PBEsol predicts that a Ga_Ti center in rhombohedral MgTiF6 (magnesium titanium fluoride) (space group No. 148) (substituted fraction x = 1/4) has a net spin moment of the cell of 1 μB and a largest spin moment on one atom of 0.128 μB.

PBEsol+U gives a P_S center in tetragonal NpOS (space group No. 129) (substituted fraction x = 1/8) a net spin moment of the cell of 23.84 μB and a largest spin moment on one atom of 2.889 μB.

r2SCAN gives an Ir_Si center (site 1 of 2) in orthorhombic SiO2 (space group No. 72) (16.7% Ir-doped) a net spin moment of the cell of 1 μB and a largest spin moment on one atom of 0.468 μB.

mBEEF predicts that a Cd_P^0 center in trigonal CsRbCd2P2 (cesium rubidium cadmium phosphide) (space group No. 164) (supercell size: 24 atoms) (remark: doubtful: the moment doesn't fit the electron count, so bands are partly filled on this k-mesh) has a net spin moment of the cell of 1.111 μB and a largest spin moment on one atom of 0.071 μB.

N12 predicts that a Ca_i^0 center in 6H-perovskite Ba3CaRu2O9 (supercell size: 30 atoms) (remark: not the ground state; doubtful: the moment doesn't fit the electron count, so bands are partly filled on this k-mesh) has a net spin moment of the cell of 0.900 μB and a largest spin moment on one atom of 1.232 μB.

r2SCAN gives a neutral Sn vacancy in a sheet of MnSnS4 (36-atom cell) a net spin moment of the cell of 18 μB and a largest spin moment on one atom of 3.244 μB.

r2SCAN predicts that a V_Cs^0 center (site 1 of 2) in tetragonal CsFeF4 (cesium iron fluoride) (space group No. 129) (supercell size: 24 atoms) (remark: not the ground state) has a net spin moment of the cell of 19 μB and a largest spin moment on one atom of 4.115 μB.

PBEsol gives a neutral I vacancy in K2TeI4 (space group I4/mmm) (28-atom cell) a net spin moment of the cell of 1 μB and a largest spin moment on one atom of 0.345 μB.

HISS gives a v_S^0 center (next to 2 Mo and 1 V) in orthorhombic V2ReMoS8 (vanadium rhenium molybdenum sulfide) (space group No. 25) (supercell size: 24 atoms) a net spin moment of the cell of 2 μB and a largest spin moment on one atom of 1.459 μB.

MS0 gives a Li_i^0 center in trigonal HfVBr6 (hafnium vanadium bromide) (space group No. 162) (supercell size: 24 atoms) a net spin moment of the cell of 8 μB and a largest spin moment on one atom of 2.479 μB.

HSE06 gives a Fe_Cu center (site 2 of 3) in orthorhombic Ca2Cu4AlGe3 (calcium copper aluminum germanide) (space group No. 21) (substituted fraction x = 1/12) (remark: doubtful) a net spin moment of the cell of 3.217 μB.

r2SCAN predicts that a V_In^0 center in orthorhombic Cu2InAlO4 (copper indium aluminum oxide) (space group No. 51) (supercell size: 32 atoms) has a net spin moment of the cell of 3 μB and a largest spin moment on one atom of 0.294 μB.

HISS gives a V_Ru^0 center (site 1 of 2) in orthorhombic Ca2Ru2O7 (calcium ruthenium oxide) (space group No. 74) (supercell size: 44 atoms) a net spin moment of the cell of 8 μB and a largest spin moment on one atom of 1.994 μB.

r2SCAN50 gives a V_Cs^0 center (site 3 of 3) in monoclinic intermetallic Cs3RbCd2Pb2 (space group No. 6) (supercell size: 32 atoms) a net spin moment of the cell of 1 μB and a largest spin moment on one atom of 0.202 μB.

LDA predicts that a Ti_Hg center in tiemannite (HgSe) (substituted fraction x = 1/16) (remark: doubtful: the moment doesn't fit the electron count, so bands are partly filled on this k-mesh) has a net spin moment of the cell of 1.037 μB and a largest spin moment on one atom of 0.605 μB.

r2SCAN gives a neutral H interstitial in MnV2ZrO6 (space group R3) (40-atom cell) a net spin moment of the cell of 3 μB and a largest spin moment on one atom of 4.251 μB.

PBEsol predicts that a V_Br^0 center in cubic Na4BrI3 (space group No. 221) (supercell size: 32 atoms) has a net spin moment of the cell of 0.926 μB and a largest spin moment on one atom of 0.007 μB.

r2SCAN+rVV10 predicts that a Mo_Zn center in kesterite Cu2ZnSnS4 (substituted fraction x = 1/4) (remark: doubtful: a missing or small moment may come from starting with too little spin, or none) has a net spin moment of the cell of 0.000 μB and a largest spin moment on one atom of 0.000 μB.

r2SCAN+rVV10 predicts that a neutral Sc-on-Mo antisite in MgSc2MoO6 (space group R3) (40-atom cell) has a net spin moment of the cell of 5 μB and a largest spin moment on one atom of 0.969 μB.

r2SCAN predicts that a Li_V center in tetragonal zircon BiVO4 (12.5% Li-doped) has a net spin moment of the cell of 2 μB and a largest spin moment on one atom of 0.352 μB.

MS-B86bl gives a Bi_Mg center (site 1 of 3) in monoclinic Mg3Sc2SiO8 (space group No. 8) (substituted fraction x = 1/6) a net spin moment of the cell of 1 μB and a largest spin moment on one atom of 0.286 μB.

r2SCAN predicts that a V_N^0 center (next to 2 Al, 1 Ga and 1 In) in tetragonal InGa2Al5N8 (indium gallium aluminum nitride) (space group No. 115) (supercell size: 32 atoms) has a net spin moment of the cell of 1 μB and a largest spin moment on one atom of 0.055 μB.

LAK predicts that a Ba_Ta center in LiNbO3-type LiTaO3 (substituted fraction x = 1/8) has a net spin moment of the cell of 3 μB and a largest spin moment on one atom of 0.597 μB.

r2SCAN+D3(BJ) predicts that Na substituting for Sr in SrAl4O7 (space group C2/c) (1 in 4) has a net spin moment of the cell of 1 μB and a largest spin moment on one atom of 0.520 μB.